Calculated properties

CsYO2 (P63/mmc, #194) (1.5 GPa) was studied in PBEsol, where its calculated lowest direct bandgap equals 3.042 eV.
Within r2SCAN, CoSnAs6O18 (P1, #1) is found to have a calculated gap between occupied and unoccupied bands at the sampled k-points (may overestimate the band gap, reported as 0 below 0.1 eV) of 0.74 eV.
Experimentally, unstrained Cs (bcc, Im-3m) has a = 6.045 Å (probably low temperature) and a density of 1.873 g/cm³ (293.2 K). cesium-I (biaxial ε∥ = -3%, (111) plane) was studied in PBEsol, where its lattice parameter a equals 5.945 Å, its ρ_calc equals 2.106 g/cm^3, its average nearest-neighbor distance ⟨dNN⟩ equals 5.080 Å, its smallest first-neighbour distance of cesium equals 5.080 Å, its maximum first-shell Cs–neighbour separation r_max equals 5.348 Å and its out-of-plane strain normal to (111) equals 2.815 %.
Within PBE, Li2SrTa2Se7 (I4/mmm, #139) is found to have a mean atomic volume of 23.8 Å3/atom.
Experiment gives LaAlO3 (R-3c) a band gap of 5.6 eV (perovskite). rhombohedral lanthanum aluminate (R-3c, #167) was studied in PBE0, where its calculated band gap Eg equals 6.07 eV.
When Pb0.5Sr0.5TiO3 (alloy) is measured, the optical gap is 3.55 eV (film). Within optB86b-vdW, PbSrTi2O6 (Pmm2, #25) is found to have a calculated band gap Eg of 2.20 eV.
Within PBE+D3(BJ), Sn5SbAs6 (Cm, #8) (biaxial ε∥ = +0.5%, (100) plane) (remark: doubtful: it includes the strain energy of another functional's geometry) is found to have a strain energy per atom of 1.859 meV/atom.
Within WC, NiAgPt2 (R-3m, #166) is found to have a calculated band gap Eg of 0.00 eV.
Within PBEsol, Fe5Co3Pt2 (P4/mmm, #123) (biaxial ε∥ = -3%, (001) plane) is found to have an out-of-plane strain normal to (001) of 4.139 %.
Sn2CGe (Pmm2, #25) (4.5 GPa) was studied in r2SCAN, where its average DOS within approximately ±0.2 eV of the Fermi level equals 0.244 states/eV per atom and its Fermi-surface average of vF equals 8.697 10⁵ m/s.
Within PET-OMAD-S+D3(BJ) (machine-learned potential), ordered Sb2Se1.5Te1.5 (Pm, #6) (-1% uniaxial deformation along [100]) is found to have a mean atomic volume of 27.1 Å3/atom.
Within PBE+D3(BJ), ordered In0.5Ga0.5S (R3m, #160) (remark: without LO-TO splitting) is found to have a highest Γ-point phonon frequency of 323 cm⁻¹.